Computed values

laitakarite (Bi<sub>4</sub>Se<sub>3</sub>) in No. 166 by r²SCAN+rVV10 (remark: only rough, in a semimetal) => ratio of the second-greatest to the greatest of the three principal plasma energies 1
Zr<sub>2</sub>CN in No. 166 by r²SCAN => ratio of the second-greatest to the greatest of the three principal plasma energies 1, share of sunlight that a flat surface absorbs 42 %, transmittance of daylight through a film 10 nm thick 71 %, plasmonic quality −ε1/ε2 at 800 nm 1.892, reflectance at 800 nm 74 %, contrast of the reflectance between polarisations at 800 nm 8 points
Ba-Sn-Bi compound Ba<sub>2</sub>Sn<sub>2</sub>Bi in No. 71 by r²SCAN+rVV10 => ratio of the second-greatest to the greatest of the three principal plasma energies 0.71, share of sunlight that a flat surface absorbs 48 %, transmittance of daylight through a film 10 nm thick 34 %, plasmonic quality −ε1/ε2 at 1550 nm 0.00, reflectance at 1550 nm 52 %, contrast of the reflectance between polarisations at 1550 nm 37 points
ZrVN in P4/nmm by r²SCAN => ratio of the second-greatest to the greatest of the three principal plasma energies 0.98, share of sunlight that a flat surface absorbs 46 %, transmittance of daylight through a film 200 nm thick 0.00 %, plasmonic quality −ε1/ε2 at 555 nm 0.00, reflectance at 555 nm 43 %, contrast of the reflectance between polarisations at 555 nm 3 points
TaSiAs in P4/nmm by r²SCAN => ratio of the second-greatest to the greatest of the three principal plasma energies 0.87, share of sunlight that a flat surface absorbs 52 %, transmittance of daylight through a film 200 nm thick 0.00 %, plasmonic quality −ε1/ε2 at 555 nm 0.00, reflectance at 555 nm 48 %, contrast of the reflectance between polarisations at 555 nm 3 points
Ta<sub>3</sub>Mo<sub>3</sub>N<sub>4</sub> (tantalum molybdenum nitride) in No. 99 by r²SCAN+rVV10 => ratio of the second-greatest to the greatest of the three principal plasma energies 1, share of sunlight that a flat surface absorbs 43 %, transmittance of daylight through a film 10 nm thick 25 %, plasmonic quality −ε1/ε2 at 1550 nm 0.51, reflectance at 1550 nm 72 %, contrast of the reflectance between polarisations at 1550 nm 29 points
In<sub>4</sub>SbTe<sub>3</sub> in No. 139 by r²SCAN+rVV10 => ratio of the second-greatest to the greatest of the three principal plasma energies 1, share of sunlight that a flat surface absorbs 41 %, transmittance of daylight through a film 10 nm thick 20 %, plasmonic quality −ε1/ε2 at 633 nm 0.00, reflectance at 633 nm 47 %, contrast of the reflectance between polarisations at 633 nm 2 points
La<sub>3</sub>TlO (lanthanum thallium oxide) in No. 221 by r²SCAN => ratio of the second-greatest to the greatest of the three principal plasma energies 1, share of sunlight that a flat surface absorbs 42 %, transmittance of daylight through a film 200 nm thick 0.00 %, plasmonic quality −ε1/ε2 at 555 nm 0.24, reflectance at 555 nm 54 %, contrast of the reflectance between polarisations at 555 nm 0 points
V<sub>5</sub>Ge<sub>2</sub>B in No. 140 by r²SCAN => ratio of the second-greatest to the greatest of the three principal plasma energies 0.94, share of sunlight that a flat surface absorbs 41 %, transmittance of daylight through a film 10 nm thick 24 %, plasmonic quality −ε1/ε2 at 633 nm 0.15, reflectance at 633 nm 57 %, contrast of the reflectance between polarisations at 633 nm 5 points
Zr-Zn compound Zr<sub>2</sub>Zn in No. 139 by r²SCAN => ratio of the second-greatest to the greatest of the three principal plasma energies 1, share of sunlight that a flat surface absorbs 43 %, transmittance of daylight through a film 10 nm thick 20 %, plasmonic quality −ε1/ε2 at 633 nm 0.00, reflectance at 633 nm 56 %, contrast of the reflectance between polarisations at 633 nm 3 points
Sr2Rh12Bi7 in P-6 by r²SCAN => ratio of the second-greatest to the greatest of the three principal plasma energies 0.70, share of sunlight that a flat surface absorbs 44 %, transmittance of daylight through a film 10 nm thick 28 %, plasmonic quality −ε1/ε2 at 633 nm 0.07, reflectance at 633 nm 54 %, contrast of the reflectance between polarisations at 633 nm 6 points
Sc-Co-Ru compound Sc<sub>4</sub>Co<sub>3</sub>Ru in No. 123 by r²SCAN => ratio of the second-greatest to the greatest of the three principal plasma energies 1, share of sunlight that a flat surface absorbs 47 %, transmittance of daylight through a film 10 nm thick 24 %, plasmonic quality −ε1/ε2 at 633 nm 0.00, reflectance at 633 nm 48 %, contrast of the reflectance between polarisations at 633 nm 6 points
Sc<sub>2</sub>Si (scandium silicide) in No. 62 by r²SCAN => ratio of the second-greatest to the greatest of the three principal plasma energies 0.75, share of sunlight that a flat surface absorbs 53 %, transmittance of daylight through a film 10 nm thick 24 %, plasmonic quality −ε1/ε2 at 633 nm 0.00, reflectance at 633 nm 45 %, contrast of the reflectance between polarisations at 633 nm 4 points
LaPdSn in P-62m by r²SCAN => ratio of the second-greatest to the greatest of the three principal plasma energies 0.60, share of sunlight that a flat surface absorbs 46 %, transmittance of daylight through a film 200 nm thick 0.00 %, plasmonic quality −ε1/ε2 at 555 nm 0.00, reflectance at 555 nm 52 %, contrast of the reflectance between polarisations at 555 nm 10 points
Nb-W-Mo compound Nb<sub>4</sub>W<sub>3</sub>Mo<sub>2</sub> in No. 164 by r²SCAN => ratio of the second-greatest to the greatest of the three principal plasma energies 1, share of sunlight that a flat surface absorbs 34 %, transmittance of daylight through a film 200 nm thick 0.00 %, plasmonic quality −ε1/ε2 at 555 nm 0.05, reflectance at 555 nm 58 %, contrast of the reflectance between polarisations at 555 nm 0 points
inverse Heusler Fe2CoSi in F-43m by r²SCAN => ratio of the second-greatest to the greatest of the three principal plasma energies 1, share of sunlight that a flat surface absorbs 43 %, transmittance of daylight through a film 10 nm thick 14 %, plasmonic quality −ε1/ε2 at 633 nm 0.00, reflectance at 633 nm 61 %, contrast of the reflectance between polarisations at 633 nm 0 points
Sr-Al compound Sr<sub>5</sub>Al<sub>6</sub> in No. 187 by r²SCAN => ratio of the second-greatest to the greatest of the three principal plasma energies 0.96, share of sunlight that a flat surface absorbs 44 %, transmittance of daylight through a film 200 nm thick 0.00 %, plasmonic quality −ε1/ε2 at 555 nm 0.16, reflectance at 555 nm 52 %, contrast of the reflectance between polarisations at 555 nm 4 points
Sc5Rh4Si6 in Immm by r²SCAN+rVV10 => ratio of the second-greatest to the greatest of the three principal plasma energies 0.61, share of sunlight that a flat surface absorbs 50 %, transmittance of daylight through a film 10 nm thick 27 %, plasmonic quality −ε1/ε2 at 633 nm 0.00, reflectance at 633 nm 42 %, contrast of the reflectance between polarisations at 633 nm 4 points
Bi<sub>4</sub>Sb<sub>3</sub>Te in No. 6 by r²SCAN+rVV10 => ratio of the second-greatest to the greatest of the three principal plasma energies 0.78, share of sunlight that a flat surface absorbs 18 %, transmittance of daylight through a film 10 nm thick 14 %, plasmonic quality −ε1/ε2 at 633 nm 1.53, reflectance at 633 nm 85 %, contrast of the reflectance between polarisations at 633 nm 3 points
Sc<sub>4</sub>GeSe<sub>3</sub> in No. 139 by r²SCAN => ratio of the second-greatest to the greatest of the three principal plasma energies 1, share of sunlight that a flat surface absorbs 57 %, transmittance of daylight through a film 10 nm thick 44 %, plasmonic quality −ε1/ε2 at 633 nm 0.00, reflectance at 633 nm 33 %, contrast of the reflectance between polarisations at 633 nm 1 points
BiIrO4 in P21/c by r²SCAN => ratio of the second-greatest to the greatest of the three principal plasma energies 0.68, share of sunlight that a flat surface absorbs 62 %, transmittance of daylight through a film 10 nm thick 71 %, plasmonic quality −ε1/ε2 at 633 nm 0.00, reflectance at 633 nm 18 %, contrast of the reflectance between polarisations at 633 nm 9 points
Ca-Pd-Bi compound Ca<sub>3</sub>Pd<sub>2</sub>Bi<sub>3</sub> in No. 63 by r²SCAN => ratio of the second-greatest to the greatest of the three principal plasma energies 0.81, share of sunlight that a flat surface absorbs 54 %, transmittance of daylight through a film 10 nm thick 32 %, plasmonic quality −ε1/ε2 at 633 nm 0.00, reflectance at 633 nm 44 %, contrast of the reflectance between polarisations at 633 nm 13 points
Mn5GeSi2 in Amm2 by r²SCAN => ratio of the second-greatest to the greatest of the three principal plasma energies 0.75, share of sunlight that a flat surface absorbs 46 %, transmittance of daylight through a film 10 nm thick 24 %, plasmonic quality −ε1/ε2 at 633 nm 0.00, reflectance at 633 nm 55 %, contrast of the reflectance between polarisations at 633 nm 5 points
Nb-Mo-Al-Sn compound Nb<sub>3</sub>Mo<sub>3</sub>AlSn in No. 146 by r²SCAN+rVV10 => ratio of the second-greatest to the greatest of the three principal plasma energies 0.91, share of sunlight that a flat surface absorbs 39 %, transmittance of daylight through a film 10 nm thick 16 %, plasmonic quality −ε1/ε2 at 633 nm 0.00, reflectance at 633 nm 56 %, contrast of the reflectance between polarisations at 633 nm 1 points
In<sub>2</sub>BiTe (indium bismuth telluride) in No. 166 by r²SCAN+rVV10 => ratio of the second-greatest to the greatest of the three principal plasma energies 0.98, share of sunlight that a flat surface absorbs 36 %, transmittance of daylight through a film 10 nm thick 14 %, plasmonic quality −ε1/ε2 at 633 nm 0.03, reflectance at 633 nm 64 %, contrast of the reflectance between polarisations at 633 nm 2 points
Sc<sub>3</sub>Cu<sub>4</sub>Ge<sub>4</sub> (scandium copper germanide) in No. 71 by r²SCAN => ratio of the second-greatest to the greatest of the three principal plasma energies 0.82, share of sunlight that a flat surface absorbs 49 %, transmittance of daylight through a film 10 nm thick 21 %, plasmonic quality −ε1/ε2 at 633 nm 0.00, reflectance at 633 nm 51 %, contrast of the reflectance between polarisations at 633 nm 2 points
Y-Al compound Y<sub>3</sub>Al in No. 194 by r²SCAN => ratio of the second-greatest to the greatest of the three principal plasma energies 1, share of sunlight that a flat surface absorbs 45 %, transmittance of daylight through a film 200 nm thick 0.00 %, plasmonic quality −ε1/ε2 at 555 nm 0.08, reflectance at 555 nm 51 %, contrast of the reflectance between polarisations at 555 nm 1 points
Ho<sub>3</sub>SnTe<sub>2</sub> (holmium tin telluride) in No. 71 by r²SCAN => ratio of the second-greatest to the greatest of the three principal plasma energies 0.94, share of sunlight that a flat surface absorbs 60 %, transmittance of daylight through a film 10 nm thick 39 %, plasmonic quality −ε1/ε2 at 633 nm 0.00, reflectance at 633 nm 37 %, contrast of the reflectance between polarisations at 633 nm 3 points
Ba-In-Pb compound Ba<sub>2</sub>InPb in No. 38 by r²SCAN+rVV10 => ratio of the second-greatest to the greatest of the three principal plasma energies 0.68, share of sunlight that a flat surface absorbs 56 %, transmittance of daylight through a film 200 nm thick 0.00 %, plasmonic quality −ε1/ε2 at 555 nm 0.00, reflectance at 555 nm 47 %, contrast of the reflectance between polarisations at 555 nm 14 points
α-titanium carbosilicide by r²SCAN => ratio of the second-greatest to the greatest of the three principal plasma energies 1, share of sunlight that a flat surface absorbs 46 %, transmittance of daylight through a film 200 nm thick 0.00 %, plasmonic quality −ε1/ε2 at 555 nm 0.00, reflectance at 555 nm 51 %, contrast of the reflectance between polarisations at 555 nm 3 points
Sr5Ir6O18 in Im-3 by r²SCAN => ratio of the second-greatest to the greatest of the three principal plasma energies 1, share of sunlight that a flat surface absorbs 73 %, transmittance of daylight through a film 10 nm thick 81 %, plasmonic quality −ε1/ε2 at 633 nm 0.00, reflectance at 633 nm 11 %, contrast of the reflectance between polarisations at 633 nm 0 points
Ca<sub>2</sub>La<sub>3</sub>N<sub>4</sub> (calcium lanthanum nitride) in No. 12 by r²SCAN (remark: only rough, in a semimetal) => ratio of the second-greatest to the greatest of the three principal plasma energies 0.50